DFT results

As1 Mn2 P1 (Pmc2<sub>1</sub>), +0.75% biaxial strain parallel to (001) | SevenNet-0 (machine-learned potential) | volume: 13 Å³/atom
Br4 Cl1 Li5 (I4/mmm) | DFT (r2SCAN) (remark: doubtful: it includes the strain energy of another functional's geometry) | energy of formation: -1.9 eV/atom
Cr1 O4 Ru1 (Pc) | PBE+U | net moment: 0.0 μB/atom
Co1 Fe1 Mn1 Pd1 (P4mm) | DFT (PBEsol) | density of states within about 0.4 eV of the Fermi level: 1.095 states/eV per atom | largest spin moment on one atom: 3.009 μB
Si5GeN8 (Pm), +3% biaxial strain in the (001) plane | MACE-MPA-0 (machine-learned potential) | energy relative to the unstrained cell: 24.58 meV/atom | mean in-plane stress, positive in tension: 11.51 GPa
Al1 B2 Ti3 (P6<sub>3</sub>/mmc), constrained to the Ti<sub>3</sub>AlC<sub>2</sub> lattice | DFT (r2SCAN) | calculated band gap: 0.0 eV
Fe1 Ni9 Pt2 (P4/mmm) | DFT (PBE) | volume: 12 Å³/atom
Se1 Te3 W2 (P3m1) | PBE+D3(BJ)-ATM | calculated smallest direct gap: 0.939 eV
Al4 Co1 Ni3 (R-3m) | DFT (PBEsol) | density of states within about 0.2 eV of the Fermi level: 0.487 states/eV per atom
Fe1 Ni1 P1 (Pm), -1% biaxial strain parallel to (010) | PET-OMat-S (machine-learned potential) | energy relative to the unstrained cell: 2.017 meV/atom | mean in-plane stress, positive in tension: -2.895 GPa
C15 TaV<sub>2</sub> (Fd-3m) | r2SCAN+SOC | energy of formation: -0.1 eV/atom
Fe1 Hf2 K1 O6 (Amm2) | WC (remark: not the ground state) | largest spin moment on one atom: 3.847 μB